Q: What does LDA (CP2K, unrelaxed, basis: double-ζ polarised) give for a Σ3 twist (110) grain boundary in Mo with S for its roomy atom and S for its tight atom, in a 2-fold cell?
A: The specific resistance is 1.089 fΩ m².

Task: estimate the PET-MAD (a learned potential, unrelaxed) result for substitutional P on Si site 1 of plane 3, with 4 Si nearest neighbors, in sample 2 of an amorphous Ti$_{0.33}$Si$_{0.67}$ contact to Si.
Answer: segregation energy from the bulk -0.199 eV

Task: estimate the HSE06 + spin-orbit coupling result for antimony replacing silicon at site 2 (surrounded by 2 Ge and 2 Si) in atomic layer 1 of sample 11 of an amorphous Ti$_{0.50}$(Si,Ge)0.50 contact on Si$_{0.5}$Ge$_{0.5}$.
Answer: segregation energy from the bulk -1.12 eV and shift of the electron barrier -0.547 eV

Q: What does the mean of r2SCAN and BEEF-vdW give for oxygen on a monolayer of Re on Os on Pt(111)?
A: The O adsorption energy at 1/4 ML is -3.55 eV, the upright O vibration at 1/4 ML is 528 cm⁻¹ and the energy of swapping the top two layers under oxygen is 0.20 eV/atom.

Q: What does r2SCAN (VASP) give for O/Fe(110) at +2.5% strain?
A: The O adsorption energy at 1/4 ML is -3.62 eV, the O adsorption energy from 1/4 to 1/2 ML is -2.59 eV, the O adsorption energy from 1/2 to 1 ML is -1.50 eV and the upright O vibration at 1/4 ML is 477 cm⁻¹.

Task: estimate the a tunnelling model on r2SCAN (VASP, relaxed, spin orbit: False) result for In in a void on the film side of the a-Ti$_{0.50}$Si$_{0.50}$/Si interface (sample 25, site 1, coordinated by 1 Ti and 8 Si).
Answer: log10 of the contact resistivity in Ω cm² -8.73

Task: estimate the r2SCAN (our DFT code, free layers: 2, layers: 4) result for O/Be(0001) at -1.5% strain.
Answer: O adsorption energy at 1/4 ML -3.84 eV, O adsorption energy from 1/4 to 1/2 ML -3.63 eV, O adsorption energy from 1/2 to 1 ML -1.02 eV and change in work function at 1/4 ML 0.01 eV

Task: estimate the PET-MAD (a learned potential) result for the Ru (11$\bar{2}$4) GB (model 2) with two vacancies (one at the open lattice site, one at the tight lattice site).
Answer: segregation energy per defect -0.923 eV, boundary energy 3.12 J/m² and excess volume 0.671 Å

Q: What does PET-MAD (a learned potential, unrelaxed) give for B_Si at film site 10 (coordinated by 6 Ti and 3 Si) of the a-Ti$_{0.33}$(Si,Ge)0.67/Si$_{0.5}$Ge$_{0.5}$ contact (sample 2)?
A: The segregation energy from the bulk is -0.693 eV.

Task: estimate the PET-MAD (a learned potential) result for Zn migration along O-Si⁴⁺-O in a-SiO$_2$ under +4.0% strain (model A, around site 80, Si-O-Si angles 138° and 171°).
Answer: formation energy relative to the atom in crystalline Si 1.93 eV and energy change in the hop 0.298 eV

Task: estimate the BEEF-vdW (Quantum ESPRESSO, free layers: 2, k points: 12, layers: 4) result for O/Nb(110).
Answer: O adsorption energy at 1/4 ML -4.63 eV and change in work function at 1/4 ML -0.01 eV

Task: estimate the PET-MAD (a learned potential, grain ang: 18, relaxed ang: 13) result for a Σ7 twist (111) grain boundary in Cu with its roomy atom taken out, in a 2-fold cell.
Answer: segregation energy per defect -0.479 eV, boundary energy 0.498 J/m² and excess volume 0.204 Å